{"formula": "InGaZnO4 in a low-density amorphous state at 4.75 g/cm³", "case": "O atom (bonded to 2 Ga and 1 Zn; 3.56 Å from the defect) at interstitial H (charge -1; as a hydroxyl; nearest metals Ga at 2.4 Å, Zn at 2.7 Å, In at 2.7 Å, In at 2.9 Å and Ga at 2.9 Å)", "xc": "r2SCAN", "remark": "such values missed their lab check; a learned potential made the glass; it may ionize in a larger cell; metals trap two of the electrons, and in HSE06 such forms are almost never as stable as charge +1", "¹⁷O QCC (C_Q) [MHz]": 5.83, "η (EFG)": 0.82}